{"formula": "Ga2CuPdLa", "sg": "P4/nmm", "case": "(1 0 0) surface", "xc": "r²SCAN", "surface energy σ [J/m²]": 1.2}
{"formula": "AlMn2N", "sg": "P63/mmc", "xc": "r²SCAN", "rigidity modulus [GPa]": 89, "Young's modulus [GPa]": 213}
{"formula": "VCuK2S4", "sg": "Fddd", "xc": "r²SCAN", "V/N [Å³/atom]": 25}
{"formula": "Bi2Sb2S3", "sg": "R-3m", "xc": "optB86b-vdW", "enthalpy of formation [eV/atom]": -0.3}
{"formula": "Al5Mn4", "sg": "C2/m", "case": "double counting: fixed, bands: r2scan, kelvin: 600", "xc": "r²SCAN+DMFT at 600 K with a fixed double counting, paramagnetic", "DMFT bandgap Eg in the PM phase [eV]": 0.0, "long-time local moment from DMFT [μB]": 2.36, "largest DMFT instantaneous local moment m_inst along the spin quantisation axis [μB]": 2.82}
{"formula": "MgCsI3", "sg": "P63/mmc", "case": "(30-31) surface", "xc": "r²SCAN+rVV10", "surface energy σ [J/m²]": 0.2}
{"formula": "AuPtTi6", "sg": "Pm-3", "case": "j: 0.0, double counting: fixed, bands: r2scan, kelvin: 600", "xc": "r²SCAN+DMFT at 600 K with J = 0 eV and a fixed double counting, paramagnetic", "DMFT bandgap Eg in the PM phase [eV]": 0.0, "DFT+DMFT mass enhancement factor": 1.15, "DMFT-calculated electronic heat capacity coefficient per f.u. [mJ/(mol K²)]": 18.5, "DMFT long-time local moment along one axis in the paramagnetic state, maximum over sites [μB]": 0.09, "largest DMFT instantaneous local moment m_inst along the spin quantisation axis [μB]": 1.47}
{"formula": "TiVGeC", "sg": "P-3m1", "xc": "r²SCAN", "ρ [g/cm3]": 6.10, "energy above the lowest-energy combination of other phases [meV/atom]": 3, "cohesive energy (E_coh) [eV/atom]": 5.93, "electronic density of states at the Fermi level N(EF) [per eV per atom]": 0.36}